We ran r2SCAN on the (101̄) surface plane of monoclinic MoAs₂ (space group No. 12) (top layer As, then As and Mo) and found that its γ_surf is 1.0 J m⁻².
We ran r2SCAN on the (001) surface plane of orthorhombic CaYCuSe₃ (space group No. 63) (top layer a half layer of CaCuSe, then Se) and found that its γ_surf is 0.5 J m⁻².
We ran r2SCAN on the (010) surface plane of orthorhombic DyMoB₄ (space group No. 55) (top layer B, then B and Dy) and found that its γ_surf is 2.8 J m⁻².
When the (011) surface plane of orthorhombic CsErSiS₄ (space group No. 19) (top layer S (out of 3 S), then a half layer of Er, S, Si, 2 S (out of 3 S) and Cs) is calculated with r2SCAN+rVV10, the γ_surf is 0.4 J m⁻².